Formula, Symmetry, System, Theory, Remark, Average volume per atom [Å3/atom]
BaAg₂Si₂, No. 139, (110) in-plane biaxial strain of +2%, BEEF-vdW, -, 23.0
InGaS₃, No. 36, uniaxial strain ε = -3% along [100], HSE06+D3(BJ), -, 21.2
Sn₂Ge₅C, No. 35, -, GFN1-xTB (tight binding), -, 22.2
TiPdAu, No. 107, -, vdW-DF-cx, -, 15.7
Ti2WNbRu4, P4/mmm, -, HSEsol+SOC, -, 14.4
BiCuO₄, No. 65, (001) in-plane biaxial strain of -1%, HISS, doubtful: it relaxed to a cell whose proportions differ from the given one's by over 8%, 11.0
YZrIr₂Ga, No. 22, -, PBEsol, -, 19.3
InAl4PSb4, R3m, -, r2SCAN+SOC, -, 28.6
WCoPtNi, No. 2, -, MACE-MPA-0 (machine-learned potential), -, 13.2
MgLa₂Ag, No. 225, -, PET-OMat-S (machine-learned potential), -, 29.7
Hf2CS MAX phase, P63/mmc, -, revTPSS, -, 14.6
Ca₂SiTe₄, No. 121, -, PBEsol, -, 39.0